Computed values

Formula; Symmetry; System; Theory; Remark; Bulk modulus B [GPa]
Au2I4NaTl; No. 23; -; PET-OMAD-S (machine-learned potential); doubtful: it relaxed to a cell whose proportions differ from the given one's by over 8%; 13
CuFe4V5; No. 123; -; SevenNet-l3i5 (machine-learned potential); doubtful: it relaxed to a cell whose proportions differ from the given one's by over 8%; 168
BaLiTe3Y; No. 11; -; MACE-MPA-0 (machine-learned potential); -; 30
Ba2CoLiN; P4/mmm; -; PET-OMat-S (machine-learned potential); -; 48
Sr3Tl; No. 123; -; DFT-PBEsol; -; 18
BiSc3Te2; No. 71; -; PET-OMAD-S (machine-learned potential); -; 73
AuGa3Ge2Sc3; No. 189; fixed Sc3NiGa3Ge2 cell; MACE-MPA-0 (machine-learned potential); -; 144
MoTi; No. 59; -; DFT-HSE06; -; 187